Simulation summary

Q: What does DFT (r2SCAN) give for Pd12NbY3 in P4/mmm, #123?
A: The bulk modulus is 152 GPa.

Task: estimate the DFT (r2SCAN) result for ZnLa2Si in Imm2, #44.
Answer: Fermi-level density of states 0.49 per eV per atom

Q: What does DFT (r2SCAN) give for ScZr3Pt2 in Pmc21?
A: The unscreened plasma frequency is 2.65 eV, the vF,rms is 3.44 ×10⁵ m/s, the ρ0λ product is 25.8 ×10⁻¹⁶ Ω m², the ħω_p,min is 2.03 eV, the Drude plasma energy (maximum over directions) is 3.52 eV and the ρλ product along the best axis is 15.1 ×10⁻¹⁶ Ω m².

Task: estimate the DFT (r2SCAN) result for ReMgSr2N4 in P2_1/m, #11.
Answer: Re–N nearest-neighbor distance 1.84 Å, Mg–N nearest-neighbor distance 2.04 Å and Sr–N nearest-neighbor distance 2.67 Å

Task: estimate the DFT (r2SCAN) result for Al2CaBa2Ge2 in Immm, #71.
Answer: bulk modulus 36 GPa

Q: What does DFT (r2SCAN) give for Rh2HfLa in P4/mmm, #123?
A: The volume-normalised absorption cross-section of a small spherical particle in water over 400–700 nm is 18 μm²/μm³ and the volume-normalised absorption cross-section of a small spherical particle in water over 700–1350 nm is 5.1 μm²/μm³.

Task: estimate the DFT (r2SCAN) result for Cu4PtY in F-43m, #216.
Answer: real dielectric function ε1(633 nm) -2.7 and absorptive part ε2 of the complex permittivity for 633 nm light 15

Q: What does DFT (r2SCAN) give for ScMgSb in P4/nmm?
A: The Fermi-level density of states is 0.51 per eV per atom.

Task: estimate the r²SCAN+rVV10 result for CrAsSe4 in C2/m.
Answer: net magnetization 0.38 μ_B/atom

Q: What does hybrid DFT (HSE06) give for YYbGe2O7 in C2, #5?
A: The calculated minimum direct energy gap is 5.21 eV.

Q: What does DFT (r2SCAN) give for Mg4Y3 in I4/mmm, #139?
A: The interband ε2 at 0.5 eV is 47, the interband ε2 at 0.75 eV is 38, the interband ε2 at 1 eV is 33, the interband ε2 at 1.25 eV is 25, the interband ε2 at 1.5 eV is 24 and the interband ε2 at 2 eV is 15.

Task: estimate the r²SCAN+rVV10 result for Pd3Cs2Te4 in Fmmm, #69.
Answer: average QTAIM atomic volume of Cs 38.0 Å^3, average QTAIM atomic volume of Pd 22.5 Å^3 and average QTAIM atomic volume of Te 37.7 Å^3

Task: estimate the DFT (r2SCAN) result for Zn2Ca3P4 in C2/m, #12.
Answer: opaque-surface solar absorptance α_sol 68 %, light transmittance τv of a 10 nm layer 54 %, hyperbolic window width 0.00 eV and interband ε2 averaged over 800–2500 nm 0.66

Task: estimate the DFT (r2SCAN) result for Rh5Cu5B2 in F-43m.
Answer: average QTAIM charge of Rh -0.20 e, average QTAIM charge of Cu 0.15 e and average QTAIM charge of B 0.12 e

Task: estimate the DFT (r2SCAN) result for Zn2CuZr3 in P4/mmm, #123.
Answer: zz component of the Cu electric-field-gradient tensor in its principal axis system -2.19 ×10²¹ V/m², η of the EFG at Cu 0.00, size of the Cu NMR quadrupolar coupling CQ 11.6 MHz, frequency of the uppermost Cu NQR line 5.81 MHz, zz component of the Zn electric-field-gradient tensor in its principal axis system -0.49 ×10²¹ V/m² and η of the EFG at Zn 0.00

Q: What does DFT (r2SCAN) give for Al5Y3 in Cmcm, #63?
A: The heat of formation is -0.50 eV/atom.

Task: estimate the DFT (r2SCAN) result for GaIrTiSc in P4mm, #99 (remark: elastically unstable).
Answer: elastic stiffness C11 127 GPa, elastic stiffness C12 165 GPa, elastic stiffness C13 106 GPa, elastic stiffness C33 142 GPa, elastic stiffness C44 59.3 GPa and elastic stiffness C66 62.8 GPa

Q: What does DFT (r2SCAN) give for Ba8In in I4/mmm?
A: The net magnetization is 0.00 μ_B/atom.

Task: estimate the DFT (r2SCAN) result for ZnIr2TiLa in I-4m2, #119.
Answer: 5d orbital population per Ir atom (occupied states) 8.2, band center ε_5d − EF of occupied Ir states -2.87 eV, 3d orbital population per Zn atom (occupied states) 9.9 and band center ε_3d − EF of occupied Zn states -7.16 eV

Q: What does DFT (r2SCAN) give for Co3ScB in Pm-3m, #221?
A: The Fermi-level density of states is 0.31 per eV per atom.

Task: estimate the DFT (r2SCAN) result for Th2PuO6 in P-3m1.
Answer: m* of holes parallel to the (001) plane 16 m_e

Task: estimate the DFT (r2SCAN) result for RuVNb3 in C2/m, #12.
Answer: V–Ru nearest-neighbor distance 2.70 Å, Nb–Ru nearest-neighbor distance 2.73 Å and Nb–V nearest-neighbor distance 2.73 Å

Q: What does DFT (r2SCAN) give for ordered Sr0.5Ca0.5Cu in Amm2, #38?
A: The heat of formation is -0.06 eV/atom.

Q: What does r²SCAN+rVV10 shifted to the HSE06 gap give for CdCs2I2Cl2 in I4/mmm, #139?
A: The optical absorption edge at 1 μm⁻¹ (direct transitions only) is 3.68 eV, the calculated excess of the optical onset over the energy gap is 0.27 eV, the optical absorption edge at 10 μm⁻¹ (direct transitions only) is 4.53 eV, the optical absorption coefficient for vertical transitions at a wavelength of 589 nm is 0.00 per μm and the ideal solar cell efficiency for a 0.5 μm thick absorber with direct absorption only is 0.9 %.